Computed values

* Au₂Cu₂InSn₃ (P3m1): MACE-MPA-0 (machine-learned potential) cell volume per atom 21.4 A^3/atom
* ZrPt, (001)-oriented slab, about 8 Å thick, with Si for the outermost Pt: PBE E_vac − EF 3.89 eV
* epsilon-TiO, (101̄0) facet, 7.1 Å film: PBE+rVV10L+U (remark: doubtful: it includes the strain energy of another functional's geometry) surface formation energy 2.10 J/m2
* orthorhombic PbF₂, (0 1 0) facet, 3.9 Å film: PBEsol calculated band gap 4.55 eV; vs experimental value: bulk PbF2 (CaF2 type, Fm-3m): band gap = 5.0 eV (approximate)